DFT results

Calculations on the reaction La-O-H* + GaMe3 → La-O-GaMe2* + CH4 (next cycle's ligand exchange; following O-H* + LaCp3 → O-La(C5H5)2* + CpH and then O-La(C5H5)2* + H2O → O-La(C5H5)(OH)* + CpH and then O-La(C5H5)(OH)* + H2O → O-La(OH)2* + CpH; the grafted La is bonded to two O and two OH of the surface) on α-cristobalite SiO2(101) with a single-silanol density of 4.9 nm⁻² (1.63 nm² cell) with r2SCAN+rVV10 (remark: the starting surface has a lower form) yield a highest occupied level of the slab (before the step, relative to vacuum) of -7.07 eV, a lowest unoccupied level of the slab (before the step, relative to vacuum) of -1.37 eV and a change in the cell's outward dipole (at the transition state, from the surface before the step) of 0.06 e Å.